{"formula": "4H-germanium", "sg": "P63/mmc, hexagonal", "xc": "GGA-PBE", "shear modulus (Hill average) [GPa]": 42.24, "Young's modulus (Hill average) [GPa]": 102.7, "elastic constant C11 [GPa]": 119.1, "elastic constant C12 [GPa]": 28.97, "elastic constant C13 [GPa]": 28.46, "elastic constant C33 [GPa]": 133.2, "experiment": "Ge (Fd-3m): shear modulus = 54.8 GPa, Young's modulus = 133 GPa (polycrystal, 298 K)"}
{"formula": "Ca2LaRuO6", "sg": "R-3, rhombohedral", "xc": "GGA-PBEsol", "magnetic moment [μB per atom]": 0.3}
{"formula": "Nb3Ni20B6", "sg": "Fm-3m, cubic", "xc": "GGA-PBE", "magnetic moment [μB per atom]": 0.0}
{"formula": "ordered W0.5Mo0.5O3", "sg": "P4/n, tetragonal", "xc": "GGA-PBEsol", "volume [Å³ per atom]": 13}
{"formula": "Ag2In", "sg": "Cm, monoclinic", "case": "+2.4% (001) biaxial strain, out-of-plane dimension fixed", "xc": "r²SCAN", "density of states within about 0.2 eV of the Fermi level [states/eV per atom]": 0.238, "energy relative to the unstrained cell [meV/atom]": 11.71, "mean in-plane stress, positive in tension [GPa]": 3.777}
{"formula": "HfTiN2", "sg": "P4/mmm", "case": "+1.5% biaxial strain in the (001) plane", "xc": "PET-OMat-S (machine-learned potential)", "lowest optical phonon at the zone centre (negative if imaginary) [cm⁻¹]": 193.8}
{"formula": "RuRhCo", "sg": "Imm2, orthorhombic", "xc": "GGA-PBE", "density [g/cm³]": 11.31, "mean distance to the nearest neighbour [Å]": 2.582, "lattice constant a [Å]": 2.660, "lattice constant b [Å]": 3.678, "lattice constant c [Å]": 7.890, "mean distance from the Rh site to its 12 nearest neighbours [Å]": 2.636}
{"formula": "ordered Hf0.75Ti0.25O2", "sg": "C222, orthorhombic", "case": "+2% equibiaxial strain in (001)", "xc": "LDA+U", "remark": "doubtful", "hole mass (harmonic mean over directions) [m_e]": 2.259}
{"formula": "wurtzite AlN", "sg": "P63mc", "xc": "HSE", "computed smallest direct gap [eV]": 5.380, "experiment": "band gap = 6.2 eV (wurtzite, 298 K)"}
{"formula": "BiSbSeTe2", "case": "2D sheet", "xc": "PW91", "mean in-plane Young's modulus of the sheet [N/m]": 55.10}
{"formula": "Zn3In2Si3N8", "sg": "Pm", "xc": "GGA-PBEsol", "volume [Å³ per atom]": 12}
{"formula": "NaCl-type zirconium monoarsenide", "xc": "PW91", "density of states within about 0.2 eV of the Fermi level [states/eV per atom]": 0.509, "mean Fermi velocity [10⁵ m/s]": 7.279, "shear modulus (Hill average) [GPa]": 61.20, "Young's modulus (Hill average) [GPa]": 157.4, "elastic constant C11 [GPa]": 295.8, "elastic constant C12 [GPa]": 36.20}
{"formula": "Al6N5Sb", "sg": "Cm, monoclinic", "xc": "MACE-MPA-0 (machine-learned potential)", "volume [Å³ per atom]": 14}
{"formula": "In8P3As5", "sg": "Amm2", "xc": "LDA", "computed band gap [eV]": 0.0}
{"formula": "ordered Hf0.25Ti0.75Si0.75Ge0.25", "sg": "Pm, monoclinic", "case": "+3.6% equibiaxial strain in (010)", "xc": "rSCAN", "volume [Å³ per atom]": 16}
{"formula": "face-centered cubic platinum", "xc": "GGA-PBE", "elastic constant C44 [GPa]": 61.47, "experiment": "C44 = 76.5 GPa (fcc)"}
{"formula": "Rb3CuO2", "sg": "R-3c, rhombohedral", "case": "under +0.75% shear between [0001] and [11-20]", "xc": "GGA-PBE", "mean distance to the nearest neighbour [Å]": 2.365, "shortest distance from Cu to its first shell of neighbours [Å]": 1.820, "longest distance from Cu to its first shell of neighbours [Å]": 1.820}
{"formula": "zirconium(IV) silicate", "sg": "P21, monoclinic", "xc": "GGA-PBE", "mean distance from the Zr site to its 4 nearest neighbours [Å]": 2.030}
{"formula": "Al2GaP2As", "sg": "P3m1, trigonal", "case": "uniaxial strain ε = +2% along [11-20]", "xc": "MACE-MPA-0+D3(BJ) (machine-learned potential)", "volume [Å³ per atom]": 21}
{"formula": "Mn2SSe", "sg": "R-3m", "case": "spins alternating (10-10) planes", "xc": "RPBE", "density of states within about 0.4 eV of the Fermi level [states/eV per atom]": 0.370, "largest spin moment on one atom [μB]": 4.204}
{"formula": "Al2PAs", "sg": "R3m", "case": "+2.4% biaxial strain in the (0001) plane", "xc": "GGA-PBE", "lattice constant a [Å]": 4.067, "lattice constant c [Å]": 19.24, "density [g/cm³]": 2.889, "mean distance to the nearest neighbour [Å]": 2.428, "shortest distance from As to its first shell of neighbours [Å]": 2.481, "longest distance from As to its first shell of neighbours [Å]": 2.489}
{"formula": "ZrNbCN", "sg": "P4mm, tetragonal", "case": "ordering with P4mm symmetry, 33% of pairs unlike", "xc": "GGA-PBE", "lattice constant a [Å]": 3.221, "lattice constant c [Å]": 18.19, "density [g/cm³]": 7.398, "mean distance to the nearest neighbour [Å]": 2.243}
{"formula": "V3Fe3Ga2C2", "sg": "P-4m2, tetragonal", "xc": "MACE-MPA-0 (machine-learned potential)", "shear modulus (Hill average) [GPa]": 90.94, "Young's modulus (Hill average) [GPa]": 236.2, "elastic constant C11 [GPa]": 362.9, "elastic constant C12 [GPa]": 114.5, "elastic constant C13 [GPa]": 113.3, "elastic constant C33 [GPa]": 351.9}
{"formula": "Zn2ZrTiO6", "sg": "R-3", "case": "R-3 order with 100% unlike pairs", "xc": "MACE-MPA-0 (machine-learned potential)", "volume [Å³ per atom]": 11}